Simulation summary

At the r2SCAN+rVV10//rev-vdW-DF2 level, Si2H6* + F* → SiH3SiH2* + HF* on Ir(211) predosed to 12.8 F per nm² (1.09 nm² cell) (remark: the same calculation in rev-vdW-DF2 missed its lab check on clean surfaces' barriers; the layer rearranges into a higher form than its reference, and a lower one may exist; an adsorbed state may be short-lived; an adsorbate has partly split; an earlier saddle may be higher; the top lies below the separated reactants or products) shows an Ea of the reverse step, with the products adsorbed apart as the reference of 2.26 eV. At the rev-vdW-DF2 level, CH3CH2I(ads) → C2H5(ads) + I(ads) on Mo(110) at a F precoverage of 10.7 nm⁻² (1.12 nm² cell) (remark: this method missed its lab check on clean surfaces' barriers; the layer rearranges into a higher form than its reference, and a lower one may exist; the layer has a lower arrangement that the search missed; further bonds break past the saddle) shows an Ea of the reverse step, with the products adsorbed apart as the reference of 1.85 eV. According to optB88-vdW//rev-vdW-DF2, the reaction SiH3CH3* → CH3* + SiH3* on Si-terminated PtSi(011) (axes b < a < c) precovered with 15.8 Si per nm² (1.58 nm² cell) (remark: the same calculation in rev-vdW-DF2 missed its lab check on clean surfaces' barriers; the surface itself rearranges; the layer rearranges into a lower form than its reference; the search may have missed a lower arrangement of the layer) has an Ea of the reverse step, with the products adsorbed apart as the reference of 3.35 eV. According to RPBE//rev-vdW-DF2, the reaction NH3* → NH2* + H* on Ru(0001) precovered with 5.9 C2H5 per nm² (1.02 nm² cell) has an Ea of the reverse step, with the products adsorbed apart as the reference of 1.28 eV, a transition-state level on the energy profile, with the gas-phase reactant as zero of 1.53 eV and a TS energy shift, covered minus clean surface, gas-referenced of 0.81 eV. According to RPBE//rev-vdW-DF2, the dissociation of adsorbed SiH3CH3 into adsorbed CH3 and SiH3 on the Ni/Si-terminated NiSi(111) surface bearing 2.6 PF3 per nm² (1.16 nm² cell) has an Ea of the reverse step, with the products adsorbed apart as the reference of 2.89 eV and a transition-state level on the energy profile, with the gas-phase reactant as zero of 2.20 eV. According to optB88-vdW//rev-vdW-DF2, SiHCl3* → SiHCl2* + Cl* on the Si-terminated Mo3Si(110) surface with 3.7 N(CH3)2/nm² preadsorbed (1.35 nm² cell) (remark: the same calculation in rev-vdW-DF2 missed its lab check on clean surfaces' barriers; the layer rearranges into a higher form than its reference, and a lower one may exist; the barrier may be too high, as the path starts above the reactants' lowest state; the search may have missed a lower arrangement of the layer; a lower path may have been missed; DFT didn't follow the whole path) has an Ea of the reverse step, with the products adsorbed apart as the reference of 2.03 eV. At the RPBE//rev-vdW-DF2 level, the reaction cyclo[C(CHCH2)CHCHCHCH]* → cyclo[C(CCH2)CHCHCHCH]* + H* on Ru/Si-terminated CsCl-type RuSi(110) precovered with 14.4 Si per nm² (0.97 nm² cell) (remark: the surface itself rearranges; the barrier may be too high, as the path starts above the reactants' lowest state; the layer rearranges into a higher form than its reference, and a lower one may exist) shows an Ea of the reverse step, with the products adsorbed apart as the reference of 1.33 eV. At the rev-vdW-DF2 level, the elementary step SiH3CH3* → SiH2CH3* + H* on CoSi(100) (Co/Si termination) precovered with 1.9 cyclopentadienyl (Cp) per nm² (1.56 nm² cell) (remark: this method missed its lab check on clean surfaces' barriers) shows an Ea of the reverse step, with the products adsorbed apart as the reference of 0.50 eV and a transition-state level on the energy profile, with the gas-phase reactant as zero of -1.07 eV. According to RPBE//rev-vdW-DF2, H loss from SiH2Cl2* to give SiHCl2* and H* on the Si-terminated (10-12) facet of TaSi2 already carrying 11.8 Si adatoms per nm² (1.53 nm² cell) has an Ea of the reverse step, with the products adsorbed apart as the reference of 2.08 eV and a transition-state level on the energy profile, with the gas-phase reactant as zero of 1.14 eV. At the optB88-vdW//rev-vdW-DF2 level, the reaction Rh(Cp)* → Rh(cyclo[CCHCHCHCH])* + H* on Si-terminated MnP-type RhSi(011) (axes b < a < c) precovered with 15.2 Si per nm² (1.58 nm² cell) (remark: the same calculation in rev-vdW-DF2 missed its lab check on clean surfaces' barriers; the surface itself rearranges; an adsorbed state may be short-lived) shows an Ea of the reverse step, with the products adsorbed apart as the reference of 2.00 eV. According to RPBE//rev-vdW-DF2, the reaction SiH3Cl* → SiH3* + Cl* on Ni-terminated δ-Ni2Si(100) (axes b < a < c) precovered with 5.7 Cl per nm² (1.05 nm² cell) (remark: the barrier may be too high, as the path starts above the reactants' lowest state) has an Ea of the reverse step, with the products adsorbed apart as the reference of 0.40 eV, a transition-state level on the energy profile, with the gas-phase reactant as zero of 0.10 eV and a TS energy shift, covered minus clean surface, gas-referenced of 0.50 eV. According to RPBE//rev-vdW-DF2, Si3H8* → SiH3SiHSiH3* + H* on I-precovered, Si-terminated NbSi2(10-12) (5.2 I/nm²) (1.53 nm² cell) (remark: the surface itself rearranges; the layer rearranges into a higher form than its reference, and a lower one may exist) has an Ea of the reverse step, with the products adsorbed apart as the reference of 0.89 eV.